We ran r2SCAN on hcp Ru (101̄1)[12̄10] symmetric tilt grain boundary containing Mn (substituting on the most open Ru site, one solute atom per 0.66 nm²) (remark: this method missed its lab check) and found that its E_seg relative to a substitutional site in bulk Ru (negative if bound) is -0.05 eV.